Calculated properties

DFT-r2SCAN run on amorphous Ga-Zn-O with Ga:Zn = 5:1, O atom (bonded to 3 Ga; 2.44 Å from the defect) at interstitial H (charge -1; as H on metal; nearest metals Ga at 1.7 Å, Ga at 1.8 Å, Ga at 2.8 Å, Ga at 3.0 Å and Ga at 3.6 Å) (remark: not checked against measurements; a learned potential made the glass; usually not the lowest form at this charge; includes a lasting rearrangement of the glass; without the cell's charged background, about 0.2 eV higher per unit of positive charge; with the core hole its sign may differ) finished: O 1s XPS binding energy shift (initial-state approximation) referenced to the mean of all O sites in the defect-free film = 0.28 eV, ΔEB(O 1s, initial state) with respect to the same site in the defect-free cell = -0.21 eV
optB88-vdW//rev-vdW-DF2 run on CH3CH2I* decomposition to CH3CHI* + H* over Mo(110) in the presence of coadsorbed ethylcyclopentadienyl (EtCp) at 2.3 nm⁻², surface cell area 1.75 nm² (remark: the same calculation in rev-vdW-DF2 missed its lab check on clean surfaces' barriers; a reactant or product has no intact minimum; further bonds break past the saddle) finished: transition-state energy relative to the adsorbed reactant = 1.18 eV
r2SCAN with a full core hole run on amorphous In-Zn-O with In:Zn = 2:1, O atom (of a hydroxyl; neighbours In at 2.19 Å (which has 6 O), In at 2.22 Å (6 O), In at 2.25 Å (6 O); H at 1.012 Å; 1.01 Å from the defect) at interstitial H (charge +1; as a hydroxyl; nearest metals In at 2.6 Å, In at 2.7 Å, In at 2.8 Å, In at 2.9 Å and In at 3.0 Å), broadening of 1 eV, energy axis shifted so the ZnO peak matches experiment (remark: not checked against measurements; a learned potential made the glass) finished: absolute height of the 1st of 2 peaks in the oxygen K-edge absorption spectrum = 0.73 Mb, σ_abs at O K-edge peak 2 of 2 = 1.26 Mb
RPBE ΔSCF on r2SCAN+rVV10 geometries run on bare Ru(0001), O atom (in C5O5W; bonded to C, and to Ru of the surface; one of 2 alike) of the adsorbed product of the step W(CO)6 → W(CO)5* + CO*, coverage 0.99 per nm² (remark: its lab check passed, but had no case like this; the product may have lower forms) finished: BE(O 1s) relative to the Fermi edge with single-line experimental calibration = 531.10 eV
TASK on r2SCAN+rVV10 geometries run on 2H-MoSe2 (P63/mmc) with O on 2.08% of the Se sites (6.7×10²⁰ cm⁻³), bulk layered crystal, periodic array of neutral dopants, at the undoped r2SCAN+rVV10 lattice, no spin-orbit coupling (remark: not checked against measurements) finished: calculated energy gap of the pure host crystal = 1.223 eV
DFT-PBEsol run on HfO2(-111) (monoclinic, hydroxylated, terminal OH 2.3/nm², bridging OH 2.3/nm²), band of the skeletal bend at CH bonded to two C (the 2nd highest in wavenumber of 3 such; one mode per cell) at the reacting site after the step OH* + aniline → NHPh* + H2O, cell area 1.3 nm² (remark: such values missed their lab check in r2SCAN+rVV10; the product may have lower forms) finished: harmonic vibrational wavenumber ν̃ = 615 cm^-1
HISS run on a regular Hf atom (as a self-trapping site) near the interface of HfO2/SiO2 on Si(110), 1.8 Å into the amorphous HfO2 from interface 3, the second interface of SiO2 with HfO2, at a site bonded to 5 O, Fermi level at the VBM of Si (remark: one site in one model; not checked against measurements) finished: formation energy of the 0 charge state from the as-built neutral site = 0.00 eV
r2SCAN+rVV10 run on substrate-free ZrO2 film with a thickness of 6 cation layers, cut parallel to the (101) plane of the polar Pca21 crystal, 3 adsorbed H2O per face in a 37 Å² cell, negative face given 1 H⁺ taken from the positive face, polar direction c (remark: the same calculation in HSE06 missed its lab check; sensitive to the arrangement of H; the k-mesh can miss a band edge) finished: bulk-based ionization potential (IP) of the positive polar face = 5.45 eV
G0W0@ωB97X-D3(BJ)//ωB97X-D3(BJ) run on gaseous SnCl(OEt), name: chloro(ethoxo)tin (remark: not checked against measurements) finished: negative of the energy of occupied level 8 relative to vacuum, counted from the highest, degenerate levels grouped = 15.8 eV, negative of the energy of occupied level 9 relative to vacuum, counted from the highest, degenerate levels grouped = 16.7 eV, negative of the energy of occupied level 10 relative to vacuum, counted from the highest, degenerate levels grouped = 20.3 eV, negative of the energy of occupied level 11 relative to vacuum, counted from the highest, degenerate levels grouped = 23.9 eV, negative of the energy of occupied level 12 relative to vacuum, counted from the highest, degenerate levels grouped = 24.1 eV, negative of the energy of occupied level 13 relative to vacuum, counted from the highest, degenerate levels grouped = 30.1 eV
r2SCAN+rVV10 run on ZrSSe/ZrS2 heterobilayer, ZrSSe top layer (S-Zr-Se from below) offset by 1/6 of the cell's long diagonal from AbC CbA stacking, site labels read bottom to top with capitals for anions, layers strained to one common lattice, AbC AcB stacking at 1/3 (remark: not checked against measurements) finished: stacking energy ΔE_stack relative to the AbC AcB registry = 37.14 meV per unit cell, van der Waals gap (distance between facing atomic planes) = 3.342 Å, change in electrostatic potential from the bottom vacuum to the top vacuum = -44.3 mV
r2SCAN-D4//ωB97X-D3(BJ) run on gas-phase protolysis Cu(dmap)2 + CH3CH(CH3)OH → Cu(CH3CH(CH3)O)(dmap) + Hdmap, Hdmap: 1-dimethylamino-2-propanol, dmap: 1-dimethylamino-2-propoxide (remark: the same calculation in ωB97M-V missed its lab check on transition metals' reaction enthalpies) finished: ΔH_rxn at 298 K = 83.1 kJ/mol
rev-vdW-DF2 run on SiCl4 adsorbed on Si-terminated CoSi2(111) precovered with 0.7 iPr-dad per nm², 1.49 nm² cell, iPr-dad: 1,4-diisopropyl-1,4-diazabutadiene (remark: this method missed its lab check on clean surfaces; the clean surface's cell may differ in width) finished: ΔΔE_ads vs. clean surface (positive = weaker binding) = -0.12 eV